Simulation summary

When the reaction CoCp(CO)2 → Co(CO)2* + C5H5* (CoCp(CO)2 = dicarbonyl(cyclopentadienyl)cobalt) on amorphous HfO2 with 6.7 OH per nm² (1.19 nm² cell) is calculated with rev-vdW-DF2//r2SCAN+rVV10 (remark: not checked against measurements; one patch of a glass that a learned potential made), the reaction energy from the separated reactants to the adsorbed products is 0.76 eV.

We ran optB88-vdW//r2SCAN+rVV10 on the reaction O-H* + HfCl4 → O-HfCl3* + HCl at a full inhibitor layer of butanethiol (bound by BuSH + OH* → C4H9S* + H2O; 5.8 per nm²) on hydroxylated hexagonal La2O3(0001), with 10.0 OH per nm² (1.20 nm² cell) (remark: not checked against measurements; other bonds change too; the slab has a lower form; the surface has many forms, and lower ones may exist) and found that its reaction energy from the separated reactants to the separated products is 1.30 eV.

We ran rev-vdW-DF2//r2SCAN+rVV10 on the reaction Ru(EtCp)(dmpd) → C14H19Ru* + H* (by C-H scission; Ru(EtCp)(dmpd) = (2,4-dimethylpentadienyl)(ethylcyclopentadienyl)ruthenium) on amorphous WO3 slab with a surface OH density of 4.1 per nm², modeling the native oxide on tungsten (1.46 nm² periodic slab model) (remark: not checked against measurements; its electronic state is in doubt; one patch of a glass that a learned potential made) and found that its reaction energy to the adsorbed products relative to the separated reactants (annealed surface) is 0.10 eV.

We ran optB88-vdW//r2SCAN+rVV10 on the reaction MoF6 → MoF5* + F* at a full inhibitor layer of acetic acid (bound by AcOH → C2H3O* + O* + ½ H2; 3.9 per nm²) on bare Mo(110) (1.54 nm² cell) (remark: not checked against measurements; other bonds change too) and found that its reaction energy from the separated reactants to the adsorbed products is -1.78 eV.

When the reaction C12H28NSi* → CH2* + C11H26NSi* at a full inhibitor layer of (dimethylamino)dimethyl(octyl)silane (bound by SiMe2(nOct)(NMe2) → SiC12H28N* + ½ H2; 1.3 per nm²) on clean copper (111) surface (1.48 nm² periodic slab model) is calculated with rev-vdW-DF2//r2SCAN+rVV10 (remark: r2SCAN+rVV10 missed its lab check on layers' densities and losses; counts from a higher form of the layer; the products may lie far above their lowest places), the reaction energy excluding product desorption is 1.42 eV.

When the reaction O-H* + HfCl4 → O-HfCl3* + HCl at a full inhibitor layer of ethanol (bound by EtOH + OH* → C2H5O* + H2O; 3.4 per nm²), less one molecule per cell, on a-MoO3 surface (4.1 OH nm⁻²) representing the native oxide of molybdenum (1.46 nm² periodic slab model) is calculated with ωB97M-V//r2SCAN+rVV10 (remark: not checked against measurements; one patch of a glass that a learned potential made), the reaction energy from the separated reactants to the separated products is 0.08 eV.

When the reaction Hf(NEtMe)4 → C12H31HfN4* + H* (by C-H scission; Hf(NEtMe)4 = tetrakis(ethylmethylamido)hafnium) on bare W-terminated (0001) WC (0.88 nm² periodic slab model) is calculated with rev-vdW-DF2//r2SCAN+rVV10 (remark: not checked against measurements), the reaction energy to the adsorbed products relative to the separated reactants (annealed surface) is -4.18 eV.

When the reaction Cl* + PH2(tBu) → PH(tBu)* + HCl (PH2(tBu) = (tert-butyl)phosphine) on Cl-covered Si0.5Ge0.5(100)-(2×1) in which both atoms of every dimer carry one Cl each (1.22 nm² periodic slab model) is calculated with optB88-vdW//r2SCAN+rVV10 (remark: not checked against measurements; one random arrangement of the alloy; the gaseous product is hardly bound there), the reaction energy from the separated reactants to the adsorbed products is 0.27 eV.